Relaxed structures from a DFT study of Ba on Al's site in Al4Sb3As (P-43m)

They can include metastable forms and reference structures, such as a clean host or a free molecule. Learned potentials proposed many of the starting structures, and made any amorphous part.

A periodic cell (Al23As6BaSb18, charge -1), relaxed in r2SCAN+rVV10 with forces of up to 0.15 eV/Å left:
48
Lattice="-6.0351 -6.0351 6.0351 -6.0351 6.0351 6.0351 -6.0351 0 -12.0703" pbc="T T T"
Sb -9 0.067 -9.086
Al -7.436 1.598 -7.533
Al -10.517 -1.374 -7.449
As -6.009 0.111 -6.089
Sb -8.878 -2.773 -5.976
As -12.044 0.02 -6.006
Sb -9.048 3.089 -6.002
Ba -10.768 -5.21 -5.154
Al -10.588 1.473 -4.586
Al -13.444 -1.422 -4.471
Al -7.351 -1.289 -4.55
Sb -3.107 0.031 -3.132
Sb -11.905 -2.953 -3.001
Sb -6.007 -3 -3.011
Sb -9.018 0.058 -2.992
Sb -12.014 3.071 -3.036
Sb -15.057 0.03 -2.893
Al -4.536 -1.474 -1.47
Al -10.596 -1.368 -1.398
Al -7.459 1.485 -1.432
Al -13.472 1.592 -1.373
Al -10.564 4.631 -1.414
As -6.015 -0.042 -0.056
Sb -8.987 -2.933 0.035
Sb -9.079 2.985 0.03
As -12.072 0.045 0.052
Al -4.542 1.367 1.33
Al -10.626 -4.514 1.364
Al -7.417 -1.423 1.506
Al -10.607 1.43 1.5
Al -7.513 4.554 1.461
Al -13.499 -1.386 1.561
Sb -6.051 2.843 2.87
Sb -12.019 -3.011 3.034
Sb -5.968 -2.992 3.094
Sb -9.029 -0.009 3.061
Sb -14.892 0.036 3.277
Al -4.64 4.399 4.414
Al -7.596 -4.58 4.474
Al -10.585 -1.454 4.634
Al -7.471 1.443 4.627
Al -13.384 1.505 4.732
As -6.799 5.292 5.282
Sb -8.987 -2.986 6.088
As -12.04 -0.052 6.125
Sb -9.171 2.877 6.073
Al -7.612 4.457 7.467
Al -10.653 1.355 7.59

A periodic cell (Al23As6BaSb18, charge +1), relaxed in r2SCAN+rVV10:
48
Lattice="-6.0351 -6.0351 6.0351 -6.0351 6.0351 6.0351 -6.0351 0 -12.0703" pbc="T T T"
Sb -8.964 -0.01 -9.121
Al -10.444 -1.487 -7.454
Al -7.495 1.377 -7.387
As -11.965 -0.019 -6.055
As -5.95 0.005 -6.044
Sb -9.023 3.058 -5.963
Sb -8.947 -2.994 -5.934
Ba -11.62 -4.49 -4.687
Al -7.385 -1.424 -4.591
Al -10.596 1.42 -4.553
Al -4.601 1.516 -4.631
Sb -3.094 -0.052 -3.152
Sb -6.025 -2.996 -2.962
Sb -8.992 0 -3.024
Sb -15.076 0.102 -2.991
Sb -12.003 3.027 -3.014
Sb -12.455 -2.479 -2.434
Al -10.5 4.617 -1.477
Al -4.55 -1.463 -1.45
Al -7.432 1.442 -1.442
Al -13.462 1.519 -1.38
Al -10.472 -1.259 -1.231
Sb -8.967 -3.013 0.032
As -5.985 -0.023 -0.023
Sb -9.019 2.989 -0.011
As -12.033 0.119 0.137
Al -4.531 1.397 1.382
Al -7.455 4.549 1.412
Al -13.5 -1.352 1.549
Al -7.411 -1.441 1.47
Al -10.567 1.528 1.544
Sb -6.001 2.919 2.923
Sb -12.039 -2.999 3.041
Sb -5.952 -3.005 3.043
Sb -9.001 -0.017 3.024
Sb -15.117 0.128 2.995
Al -7.561 -4.639 4.372
Al -4.493 4.464 4.449
Al -10.553 -1.457 4.596
Al -13.496 1.408 4.583
Al -7.411 1.401 4.576
As -6.461 5.483 5.48
Sb -8.942 -3.055 6.035
As -12.053 -0.053 6.022
Sb -9.097 2.884 5.981
Al -7.544 4.382 7.437
Al -7.493 -1.313 7.467
Al -10.684 1.411 7.459

A periodic cell (Al23As6BaSb18, charge +3), relaxed in r2SCAN+rVV10 with forces of up to 0.13 eV/Å left:
48
Lattice="-6.0351 -6.0351 6.0351 -6.0351 6.0351 6.0351 -6.0351 0 -12.0703" pbc="T T T"
Al -10.5 -1.48 -7.54
Al -7.808 1.578 -7.359
As -6.162 0.148 -6.037
Sb -9.244 -3.043 -5.835
Sb -9.241 3.121 -5.824
Al -4.486 1.398 -4.676
Al -7.583 -1.427 -4.636
Al -10.699 1.434 -4.458
Ba -11.067 -4.767 -3.562
Sb -6.061 -2.966 -3.055
Sb -2.982 -0.067 -3.121
Sb -9.069 0.015 -2.985
Sb -12.26 2.979 -2.996
Sb -14.925 -0.135 -2.809
Sb -12.843 -2.194 -2.629
Al -7.345 1.388 -1.552
Al -4.537 -1.471 -1.491
Al -10.688 -1.217 -1.32
Al -10.975 4.494 -1.311
Al -13.617 1.558 -1.22
Sb -8.817 3.166 -0.182
Sb -9.086 -3.021 -0.143
As -5.944 -0.017 -0.064
As -12.089 0.164 0.181
Al -7.37 -1.529 1.305
Al -4.505 1.453 1.342
Al -7.309 4.664 1.412
Al -13.422 -1.53 1.488
Al -10.575 1.564 1.494
Sb -8.894 0.024 2.848
Sb -11.901 -3.088 2.945
Sb -5.9 -3.085 2.942
Sb -2.951 0.024 2.926
Sb -5.931 3.003 2.886
Sb -14.709 -0.695 3.712
Al -7.448 -4.635 4.439
Al -10.544 -1.374 4.431
Al -7.382 1.487 4.444
Al -4.701 4.54 4.602
Al -13.365 1.426 4.675
Sb -9.025 -3.017 5.834
As -5.891 0.113 5.872
Sb -8.967 2.965 5.934
As -11.854 0.011 6.035
Al -7.362 -1.41 7.022
Al -7.47 4.597 7.328
Al -10.405 1.391 7.431
As -12.123 -0.009 11.925

A periodic cell (Al23As6BaSb18, atomic moments summing to 0.5 μB), relaxed in r2SCAN+rVV10 with forces of up to 0.12 eV/Å left:
48
Lattice="-6.0351 -6.0351 6.0351 -6.0351 6.0351 6.0351 -6.0351 0 -12.0703" pbc="T T T"
Al -7.473 1.615 -7.566
Al -10.56 -1.405 -7.454
As -6.086 0.102 -6.096
As -12.051 0.036 -6.031
Sb -9.09 3.11 -6.038
Sb -9.063 -2.941 -5.942
Al -4.58 1.449 -4.683
Al -7.482 -1.361 -4.627
Al -10.616 1.488 -4.595
Al -13.453 -1.421 -4.538
Sb -6.04 -2.963 -3.06
Sb -3.071 0.027 -3.119
Sb -12.071 3.107 -3.079
Sb -11.943 -2.954 -3.039
Sb -15.016 0.045 -2.954
Sb -9.039 0.067 -3.024
Al -10.63 -1.363 -1.453
Al -4.575 -1.433 -1.496
Al -7.473 1.49 -1.466
Al -13.522 1.614 -1.394
Al -7.313 -4.446 -1.285
Al -10.673 4.571 -1.343
As -6.036 -0.008 -0.066
Sb -9.053 -2.94 -0.001
As -12.061 0.088 0.002
Sb -9.066 2.982 0.054
Al -13.387 -1.473 1.419
Al -1.618 -1.517 1.356
Al -7.451 -1.416 1.445
Ba -16.625 0.491 1.436
Al -4.565 1.39 1.352
Al -10.62 1.426 1.518
Al -7.482 4.588 1.452
Sb -6.041 2.903 2.893
Sb -11.97 -3.04 3.019
Sb -5.993 -2.955 3.025
Sb -9.024 -0.003 3.043
Sb -2.995 0.049 2.994
Sb -14.523 -0.414 3.593
Al -4.638 4.512 4.395
Al -7.584 -4.496 4.455
Al -10.589 -1.423 4.63
Al -7.462 1.461 4.597
As -6.571 5.605 5.459
Sb -9.168 2.921 5.996
Sb -9.021 -2.981 6.068
As -12 0.001 6.141
Al -10.604 1.416 7.581

A periodic cell (Al23As6BaSb18, charge +2, atomic moments summing to 0.4 μB), relaxed in r2SCAN+rVV10 with forces of up to 0.15 eV/Å left:
48
Lattice="-6.0351 -6.0351 6.0351 -6.0351 6.0351 6.0351 -6.0351 0 -12.0703" pbc="T T T"
Al -10.47 -1.505 -7.499
Al -7.762 1.561 -7.364
As -6.064 0.108 -6.134
Sb -9.221 3.102 -5.859
Sb -9.189 -3.074 -5.817
Al -7.493 -1.426 -4.686
Al -4.56 1.426 -4.653
Al -10.688 1.433 -4.463
Ba -11.221 -4.812 -3.667
Sb -3.012 -0.024 -3.113
Sb -6.013 -2.939 -3.047
Sb -9.01 0.014 -3.038
Sb -12.15 3.066 -2.994
Sb -14.874 -0.1 -2.818
Sb -12.806 -2.191 -2.622
Al -4.547 -1.438 -1.476
Al -7.445 1.449 -1.473
Al -10.618 -1.213 -1.361
Al -10.646 4.511 -1.366
Al -13.521 1.608 -1.246
Sb -9.098 -3.009 -0.09
As -5.992 -0.011 -0.049
Sb -8.997 2.989 0.029
As -12.002 0.181 0.131
Al -13.394 -1.463 1.359
Al -7.4 -1.513 1.362
Al -4.551 1.411 1.389
Al -7.425 4.614 1.391
Al -10.519 1.492 1.593
Sb -2.944 0 2.939
Sb -5.974 3.009 2.884
Sb -12.009 -3.053 2.97
Sb -5.901 -3.075 2.972
Sb -8.929 -0.068 2.992
Sb -14.623 -0.38 3.395
Al -7.473 -4.618 4.444
Al -10.589 -1.441 4.512
Al -7.397 1.477 4.471
Al -4.666 4.526 4.556
Al -13.358 1.53 4.655
As -6.142 5.946 5.816
Sb -9.054 -3.066 5.911
As -5.892 0.096 5.887
Sb -9.023 2.938 5.95
As -11.953 -0.012 6.039
Al -7.405 -1.392 7.046
Al -7.488 4.543 7.321
Al -10.485 1.358 7.434

A periodic cell (Al23As6BaSb18, charge +3), relaxed in r2SCAN+rVV10 with forces of up to 0.12 eV/Å left:
48
Lattice="-6.0351 -6.0351 6.0351 -6.0351 6.0351 6.0351 -6.0351 0 -12.0703" pbc="T T T"
Sb -8.957 -0.145 -8.829
Al -7.384 1.607 -7.523
Sb -8.769 -2.288 -6.741
Sb -9.048 3.085 -6.076
As -6.046 0.219 -5.927
Al -10.528 1.433 -4.661
Al -7.532 -1.24 -4.61
Al -13.541 -1.512 -4.435
Sb -11.89 -3.107 -3.168
Sb -12.025 3.025 -3.202
Sb -6.225 -3.073 -3.143
Sb -3.039 -0.132 -3.012
Sb -9.133 0.014 -2.958
Sb -15.162 -0.038 -2.907
Al -13.449 1.494 -1.652
Al -10.761 -1.473 -1.474
Al -4.727 -1.506 -1.51
Al -7.424 1.405 -1.508
Al -11.042 4.686 -1.43
Sb -8.915 3.172 -0.155
Sb -9.061 -2.976 -0.073
As -6.077 -0.056 -0.01
As -0.147 -0.042 -0.035
As -12.174 0.055 0.012
Ba -15.613 1.131 1.138
Al -10.417 -4.593 1.448
Al -7.553 -1.439 1.419
Al -4.674 1.359 1.444
Al -10.694 1.488 1.382
Al -13.377 -1.657 1.509
Al -7.378 4.587 1.501
Sb -6.213 -3.058 3.01
Sb -9.1 0.049 2.962
Sb -11.868 -3.117 3.061
Sb -6.058 2.891 3.055
Sb -14.718 -0.713 3.743
Al -7.594 -4.67 4.611
Al -7.621 1.479 4.629
Al -4.762 4.558 4.614
Al -10.596 -1.432 4.67
Al -5.099 -1.398 4.667
Al -13.428 1.393 4.772
Sb -9.213 3.022 6.031
Sb -9.055 -3.073 6.133
As -11.945 0.02 6.186
As -6.233 0.107 6.174
Al -7.565 4.564 7.371
Al -10.59 1.485 7.62

A periodic cell (Al23As6BaSb18, charge +2, atomic moments summing to 0.4 μB), relaxed in r2SCAN+rVV10:
48
Lattice="-6.0351 -6.0351 6.0351 -6.0351 6.0351 6.0351 -6.0351 0 -12.0703" pbc="T T T"
Al -7.515 1.279 -7.436
Sb -8.694 -2.793 -6.264
As -5.943 -0.003 -6.057
Sb -9.039 3.015 -6.018
Ba -11.459 -4.203 -4.988
Al -10.623 1.363 -4.602
Al -4.626 1.51 -4.622
Al -7.329 -1.391 -4.542
Sb -3.176 -0.124 -3.169
Sb -9.071 -0.073 -3.045
Sb -12.024 2.984 -3.044
Sb -6.083 2.984 -2.997
Sb -12.544 -2.562 -2.458
Al -13.426 1.32 -1.471
Al -7.499 1.37 -1.451
Al -10.542 4.608 -1.524
Al -4.615 -1.517 -1.444
Al -10.549 -1.352 -1.249
Sb -9.068 2.963 -0.058
Sb -9.002 -3.062 0.013
As -6.054 -0.085 -0.023
As -12.054 0.043 0.144
Al -4.625 1.361 1.371
Al -7.515 4.505 1.4
Al -7.483 -1.477 1.474
Al -13.562 -1.399 1.54
Al -10.603 1.502 1.511
Sb -3.015 -0.057 2.945
Sb -15.209 0.149 2.892
Sb -6.093 2.862 2.921
Sb -9.084 -0.063 3.018
Sb -6.077 -3.101 3.055
Sb -12.101 2.968 3.071
Al -7.667 -4.754 4.396
Al -4.607 -1.473 4.545
Al -4.603 4.395 4.456
Al -10.638 -1.506 4.594
Al -13.57 1.344 4.552
Al -7.508 1.36 4.576
As -6.463 5.497 5.574
Sb -9.025 -3.115 6.02
As -12.124 -0.089 6.013
As -6.039 -0.07 6.039
Sb -9.145 2.866 6.004
Al -10.757 1.39 7.441
Al -7.621 -1.37 7.476
Al -7.579 4.374 7.452
Sb -9.165 0.04 9.076

A periodic cell (Al23As6BaSb18, charge +2, atomic moments summing to 0.4 μB), relaxed in r2SCAN+rVV10 with forces of up to 0.13 eV/Å left:
48
Lattice="-6.0351 -6.0351 6.0351 -6.0351 6.0351 6.0351 -6.0351 0 -12.0703" pbc="T T T"
Sb -8.911 -0.114 -8.894
Al -7.298 1.592 -7.576
Sb -8.67 -2.22 -6.818
Sb -8.996 3.049 -6.136
As -5.932 0.182 -6.035
Al -7.427 -1.215 -4.663
Al -10.503 1.437 -4.693
Al -13.503 -1.515 -4.456
Sb -11.817 -3.095 -3.213
Sb -11.914 3.091 -3.222
Sb -6.175 -3.035 -3.142
Sb -3.068 -0.072 -3.013
Sb -9.077 0.01 -3.021
Sb -5.957 2.96 -2.956
Sb -15.12 -0.017 -2.933
Al -13.349 1.53 -1.718
Al -10.705 -1.451 -1.508
Al -4.726 -1.47 -1.506
Al -7.527 1.453 -1.447
Al -10.729 4.548 -1.345
Sb -9.075 -2.954 -0.034
As -6.109 -0.038 -0.01
As -12.126 0.066 -0.032
Sb -9.098 2.963 0.057
Ba -15.679 1.206 0.853
Al -13.397 -1.566 1.428
Al -10.495 -4.547 1.465
Al -7.555 -1.431 1.454
Al -4.697 1.34 1.463
Al -10.654 1.383 1.499
Al -7.507 4.547 1.468
Sb -6.179 -3.063 3.009
Sb -6.101 2.908 3.023
Sb -9.114 -0.059 3.091
Sb -14.694 -0.443 3.49
Al -7.588 -4.66 4.602
Al -5.03 -1.384 4.632
Al -7.625 1.478 4.63
Al -4.724 4.516 4.559
Al -10.639 -1.497 4.729
Al -13.435 1.489 4.721
As -6.209 5.913 5.929
Sb -9.237 3.01 6.03
As -6.199 0.105 6.141
Sb -9.057 -3.111 6.174
As -12.046 -0.01 6.162
Al -7.549 4.513 7.357
Al -10.63 1.431 7.581

A periodic cell (Al23As6BaSb18, charge +1), relaxed in r2SCAN+rVV10 with forces of up to 0.26 eV/Å left:
48
Lattice="-6.0351 -6.0351 6.0351 -6.0351 6.0351 6.0351 -6.0351 0 -12.0703" pbc="T T T"
Al -7.622 1.415 -7.455
As -5.982 0.047 -6.117
As -12.036 -5.99 -6.043
Sb -9.115 -2.987 -6.02
Sb -9.133 3.047 -6.01
Al -7.484 -1.431 -4.726
Al -10.673 1.442 -4.562
Al -4.495 1.398 -4.635
Ba -10.588 -4.565 -3.498
Sb -6.075 -2.969 -3.057
Sb -9.026 0.007 -3.089
Sb -12.13 3.042 -3.068
Sb -2.974 -0.025 -3.044
Sb -12.661 -2.466 -2.639
Al -4.59 -1.439 -1.483
Al -7.46 1.432 -1.493
Al -10.615 -1.304 -1.418
Al -13.566 1.539 -1.423
Al -10.66 4.439 -1.392
Sb -9.059 -3.053 -0.112
As -6.022 0.008 -0.041
As -12.021 0.147 0.01
Sb -9 2.964 0.042
Al -13.33 -1.543 1.247
Al -7.496 -1.44 1.362
Al -4.582 1.459 1.414
Al -7.425 4.59 1.433
Al -10.602 1.484 1.54
Sb -3.014 -0.025 2.935
Sb -11.963 -3.07 2.978
Sb -6.09 -2.978 2.985
Sb -9.027 -0.015 2.993
Sb -5.998 3.017 2.99
Sb -14.529 -0.663 3.399
Al -4.576 -1.45 4.542
Al -7.471 1.471 4.533
Al -7.433 -4.628 4.573
Al -10.578 -1.444 4.573
Al -13.363 1.393 4.628
Sb -9.035 -3.044 5.986
As -6.011 0.047 5.971
Sb -9.059 3.012 5.977
As -11.954 -0.004 6.093
Al -7.611 -1.277 7.319
Al -7.469 4.618 7.338
Al -10.612 1.543 7.501
Sb -9.1 0.098 9.072
Al -10.681 -1.39 10.608

A periodic cell (Al23As6BaSb18, charge -1), relaxed in r2SCAN+rVV10 with forces of up to 0.16 eV/Å left:
48
Lattice="-6.0351 -6.0351 6.0351 -6.0351 6.0351 6.0351 -6.0351 0 -12.0703" pbc="T T T"
Sb -8.995 0.067 -9.082
Al -7.45 1.612 -7.518
Al -10.515 -1.378 -7.44
As -6.034 0.1 -6.09
As -12.046 0.03 -6.009
Sb -9.063 3.1 -5.988
Sb -8.945 -2.837 -5.946
Ba -10.91 -5.212 -4.993
Al -4.611 1.513 -4.672
Al -7.395 -1.313 -4.565
Al -10.604 1.482 -4.575
Al -13.457 -1.397 -4.478
Sb -3.108 0.039 -3.139
Sb -6.018 -2.976 -3.003
Sb -9.02 0.071 -2.991
Sb -12.028 3.088 -3.03
Sb -11.939 -2.88 -2.943
Sb -15.057 0.053 -2.899
Al -4.544 -1.45 -1.47
Al -10.589 -1.325 -1.366
Al -7.458 1.499 -1.433
Al -13.486 1.599 -1.362
Al -10.559 4.642 -1.412
As -6.023 -0.029 -0.05
Sb -9.004 -2.934 0.039
Sb -9.08 2.992 0.035
As -12.071 0.073 0.07
Al -4.545 1.372 1.34
Al -7.431 -1.417 1.501
Al -10.611 1.453 1.521
Al -7.509 4.558 1.464
Al -13.493 -1.382 1.554
Sb -6.033 2.863 2.879
Sb -12.015 -3 3.035
Sb -5.976 -2.972 3.09
Sb -9.028 0.002 3.065
Sb -14.855 0.03 3.294
Al -4.632 4.437 4.429
Al -7.595 -4.57 4.466
Al -10.58 -1.446 4.639
Al -7.464 1.457 4.62
Al -13.375 1.521 4.747
As -6.803 5.302 5.27
Sb -8.983 -2.986 6.091
As -12.036 -0.044 6.132
Sb -9.187 2.879 6.055
Al -7.633 4.448 7.449
Al -10.66 1.372 7.596

A periodic cell (Al23As6BaSb18, charge -1), relaxed in r2SCAN+rVV10 with forces of up to 0.22 eV/Å left:
48
Lattice="-6.0351 -6.0351 6.0351 -6.0351 6.0351 6.0351 -6.0351 0 -12.0703" pbc="T T T"
Al -7.45 1.589 -7.55
Al -10.536 -1.39 -7.463
As -6.045 0.088 -6.098
Sb -8.923 -2.813 -5.985
As -12.058 0.008 -6.018
Sb -9.068 3.088 -6.017
Ba -10.693 -5.326 -5.122
Al -4.618 1.497 -4.681
Al -7.391 -1.32 -4.563
Al -10.605 1.466 -4.6
Al -13.446 -1.451 -4.492
Sb -3.113 0.036 -3.136
Sb -12.028 3.077 -3.055
Sb -11.902 -3.007 -3.046
Sb -9.043 0.044 -3.005
Sb -15.046 0.009 -2.91
Al -4.55 -1.475 -1.49
Al -10.623 -1.4 -1.431
Al -7.483 1.473 -1.443
Al -13.481 1.585 -1.386
Al -10.579 4.618 -1.41
As -6.037 -0.053 -0.07
Sb -9.019 -2.945 0.028
As -12.084 0.028 0.034
Sb -9.097 2.969 0.031
Al -4.561 1.353 1.319
Al -7.442 -1.431 1.489
Al -10.623 1.408 1.496
Al -7.532 4.551 1.454
Al -13.504 -1.398 1.558
Sb -6.076 2.826 2.855
Sb -12.035 -3.026 3.025
Sb -2.985 0.053 2.977
Sb -12.057 3.023 3.014
Sb -5.984 -2.994 3.073
Sb -9.048 -0.028 3.062
Sb -14.845 0.003 3.341
Al -4.659 4.389 4.379
Al -7.594 -4.574 4.472
Al -10.609 -1.466 4.632
Al -7.487 1.429 4.62
Al -13.364 1.512 4.767
As -6.803 5.305 5.27
Sb -9.009 -2.997 6.075
As -12.036 -0.056 6.141
Sb -9.186 2.874 6.054
Al -7.635 4.458 7.441
Al -10.643 1.352 7.595

A periodic cell (Al23As6BaSb18, charge +1), relaxed in r2SCAN+rVV10:
48
Lattice="-6.0351 -6.0351 6.0351 -6.0351 6.0351 6.0351 -6.0351 0 -12.0703" pbc="T T T"
Al -7.445 1.529 -7.592
Sb -8.711 -2.439 -6.696
Sb -9.067 3.028 -6.125
As -12.053 -6.01 -6.038
As -6.026 0.141 -6.025
Al -10.574 1.433 -4.677
Ba -9.451 -4.627 -4.624
Al -13.516 -1.484 -4.562
Al -7.476 -1.295 -4.635
Al -4.479 1.437 -4.578
Sb -12.033 3.038 -3.169
Sb -6.171 -3.058 -3.077
Sb -11.975 -3.043 -3.127
Sb -3.027 -0.062 -3
Sb -9.132 -0.014 -3.017
Sb -5.967 2.919 -2.989
Al -13.451 1.446 -1.632
Al -10.762 -1.455 -1.466
Al -4.686 -1.469 -1.485
Al -7.539 1.417 -1.461
Al -10.838 4.488 -1.311
Sb -9.098 -2.985 -0.045
As -12.167 0.035 0.03
As -6.085 -0.011 -0.022
Sb -9.105 2.956 0.062
Al -1.465 -1.405 1.326
Al -13.439 -1.636 1.42
Al -7.524 -1.452 1.418
Al -4.618 1.461 1.367
Al -10.676 1.386 1.502
Al -7.494 4.552 1.468
Sb -3.012 0.046 2.943
Sb -6.116 -3.046 2.988
Sb -9.085 -0.037 3.034
Sb -6.053 2.958 2.992
Sb -14.709 -0.654 3.579
Al -4.826 -1.285 4.443
Al -7.485 -4.655 4.609
Al -10.644 -1.459 4.628
Al -7.555 1.475 4.576
Al -4.709 4.589 4.575
Al -13.478 1.404 4.725
Sb -9.041 -3.024 6.014
As -6.125 0.056 6.048
Sb -9.128 3.034 6.005
As -12.022 -0.012 6.139
Al -10.587 1.473 7.534
Sb -9.088 -0.043 9.065

A periodic cell (Al23As6BaSb18, atomic moments summing to 0.5 μB), relaxed in r2SCAN+rVV10 with forces of up to 0.20 eV/Å left:
48
Lattice="-6.0351 -6.0351 6.0351 -6.0351 6.0351 6.0351 -6.0351 0 -12.0703" pbc="T T T"
Al -7.409 1.537 -7.6
Sb -8.508 -2.384 -6.675
Sb -9.024 3.058 -6.111
As -6.005 0.135 -6.035
Al -10.534 1.44 -4.687
Al -7.409 -1.304 -4.562
Al -13.474 -1.498 -4.497
Sb -11.964 3.057 -3.17
Sb -11.873 -3.078 -3.135
Sb -6.11 -3.054 -3.037
Sb -9.099 -0.002 -3.008
Sb -3.077 -0.034 -3.043
Sb -5.983 2.952 -2.972
Sb -15.105 -0.035 -2.941
Al -13.343 1.45 -1.615
Al -4.655 -1.47 -1.47
Al -10.7 -1.461 -1.45
Al -7.536 1.444 -1.442
Al -10.722 4.527 -1.33
Sb -9.045 -2.95 0.011
As -12.132 -0.002 0.049
As -6.075 -0.01 -0.023
Sb -9.131 2.935 0.072
Ba -15.839 1.208 0.864
Al -10.557 -4.55 1.434
Al -1.573 -1.495 1.41
Al -4.619 1.463 1.351
Al -13.484 -1.55 1.528
Al -7.478 -1.432 1.482
Al -10.651 1.375 1.517
Al -7.54 4.554 1.451
Sb -6.067 -3.049 3.049
Sb -3.051 0.084 2.961
Sb -6.097 2.932 2.958
Sb -9.075 -0.04 3.074
Sb -14.851 -0.316 3.433
Al -4.716 -1.327 4.524
Al -4.741 4.508 4.544
Al -7.58 -4.63 4.565
Al -10.655 -1.446 4.647
Al -7.536 1.454 4.615
Al -13.481 1.453 4.713
As -6.292 5.858 5.893
Sb -9.043 -2.987 6.048
Sb -9.171 2.967 6.039
As -12.063 -0.013 6.139
As -6.089 0.032 6.076
Al -10.621 1.407 7.562

A periodic cell (Al23As6BaSb18, charge +2, atomic moments summing to 0.4 μB), relaxed in r2SCAN+rVV10 with forces of up to 0.16 eV/Å left:
48
Lattice="-6.0351 -6.0351 6.0351 -6.0351 6.0351 6.0351 -6.0351 0 -12.0703" pbc="T T T"
Sb -8.915 -0.11 -8.907
Al -7.329 1.576 -7.544
Sb -8.722 -2.221 -6.836
Sb -9.02 3.033 -6.117
As -5.951 0.163 -6.013
Al -7.463 -1.227 -4.659
Al -10.529 1.426 -4.672
Al -13.544 -1.506 -4.459
Sb -11.885 -3.062 -3.165
Sb -11.941 3.072 -3.2
Sb -6.199 -3.039 -3.122
Sb -3.056 -0.086 -2.986
Sb -9.102 -0.003 -3.001
Sb -5.961 2.942 -2.95
Sb -15.142 -0.018 -2.928
Al -13.395 1.519 -1.702
Al -4.737 -1.472 -1.488
Al -10.741 -1.442 -1.474
Al -7.54 1.445 -1.437
Al -10.766 4.519 -1.317
Sb -9.104 -2.975 -0.032
As -6.126 -0.04 0.005
As -12.16 0.075 -0.003
Sb -9.103 2.956 0.082
Ba -15.591 1.309 1.065
Al -13.411 -1.594 1.43
Al -7.585 -1.438 1.449
Al -10.496 -4.574 1.488
Al -4.713 1.339 1.484
Al -10.675 1.381 1.52
Al -7.498 4.542 1.484
Sb -6.206 -3.063 3.003
Sb -9.132 -0.063 3.1
Sb -6.093 2.924 3.053
Sb -14.685 -0.543 3.542
Al -7.562 -4.675 4.631
Al -5.074 -1.378 4.626
Al -7.639 1.484 4.628
Al -4.715 4.545 4.602
Al -10.649 -1.509 4.736
Al -13.459 1.456 4.73
Sb -9.22 3.03 6.042
As -6.117 5.99 5.999
As -6.225 0.106 6.147
Sb -9.068 -3.128 6.177
As -12.041 -0.007 6.174
Al -7.509 4.547 7.352
Al -10.627 1.451 7.588

A periodic cell (Al47As12BaSb36, charge -1), relaxed in r2SCAN+rVV10:
96
Lattice="6.0351 12.0703 6.0351 6.0351 6.0351 -12.0703 -6.0351 12.0703 -6.0351" pbc="T T T"
Sb 0 15.11 -15.097
Sb 3.011 24.11 -15.091
Sb 3.124 18.124 -14.948
Al 1.495 16.667 -13.517
Al 4.555 25.568 -13.53
Sb 3.041 9.024 -12.064
As 6.033 12.028 -12.07
Sb 3.017 15.043 -12.083
As -0.001 18.097 -12.092
Sb 3.027 21.134 -12.059
Al 1.463 13.471 -10.66
Al 4.579 16.637 -10.653
Al 4.632 10.567 -10.564
Al -1.437 16.649 -10.648
Al 1.447 19.545 -10.647
Al 4.58 22.705 -10.611
Al 7.471 25.592 -10.628
Sb 2.996 12.029 -9.071
Sb 0.017 15.037 -9.127
Sb 6.004 15.046 -9.075
Sb 3.026 18.094 -9.08
Sb -0.001 21.109 -9.069
Sb 6.04 21.116 -9.067
Sb 9.043 24.129 -9.056
Sb 6.128 9.038 -9.029
Sb -3.049 12.072 -9
Sb 3.003 24.143 -9.047
Al 1.46 16.6 -7.555
Al 10.456 19.476 -7.63
Al 4.618 7.52 -7.52
Al 1.426 10.625 -7.475
Al 7.461 10.617 -7.467
Al 4.558 13.48 -7.5
Al -1.438 13.584 -7.471
Al 7.451 16.617 -7.506
Al 4.593 19.548 -7.505
Al 1.443 22.681 -7.491
Al 7.492 22.666 -7.479
Al 4.586 25.6 -7.495
As 11.285 17.31 -6.798
Sb 2.979 9.01 -6.064
As 0.077 18.096 -6.132
As 6.026 18.085 -6.051
Sb 3.057 21.146 -6.052
As 6.022 24.12 -6.056
Sb -3.043 9.087 -6.028
As 5.957 12.006 -6.033
As -0.026 12.068 -6.029
Sb 8.891 14.93 -6.04
Sb 3.014 15.068 -6.047
Sb -2.817 15.281 -6.032
Ba -4.858 12.997 -5.224
Al 1.516 19.486 -4.713
Al 1.434 7.451 -4.622
Al 4.531 10.565 -4.599
Al 7.359 13.414 -4.572
Al 1.432 13.515 -4.593
Al 10.457 16.494 -4.636
Al 4.585 16.642 -4.595
Al -1.322 16.761 -4.577
Al 7.477 19.533 -4.602
Al 4.583 22.715 -4.561
Al -1.46 10.645 -4.519
Sb -0.041 20.938 -3.203
Sb 3.011 6.022 -3.072
Sb 0.012 2.983 -2.967
Sb -0.003 8.997 -3.046
Sb 3.001 12.053 -3.027
Sb 0.03 15.105 -3.003
Sb 6.018 15.072 -3.008
Sb 3.034 18.11 -3.028
Sb 9.067 18.094 -3.031
Sb 6.034 21.111 -3.02
Al 1.358 22.483 -1.643
Al 4.586 7.454 -1.489
Al 1.424 10.594 -1.482
Al 7.482 16.653 -1.461
Al 1.512 4.587 -1.432
Al -1.437 7.452 -1.448
Al -1.398 13.542 -1.404
Al 4.567 13.504 -1.45
Al 1.472 16.673 -1.444
Al 4.573 19.569 -1.437
Sb 2.997 9.009 -0.047
As -0.002 12.041 -0.022
As 6.022 12.05 -0.008
Sb 3.024 15.082 0.008
Sb 9.038 15.071 0.002
As -0.005 18.104 -0.004
As 6.01 18.076 -0.011
Al 1.443 7.451 1.434
Al 4.555 10.587 1.403
Al 1.383 13.517 1.372
Al 7.465 13.497 1.452
Al 4.596 16.631 1.477
Sb 2.88 12.023 2.88
